{"compound": "Ti2VFe3", "space_group": "P63/mmc", "method": "DFT (PBEsol)", "volume [Å³ per atom]": 12.5}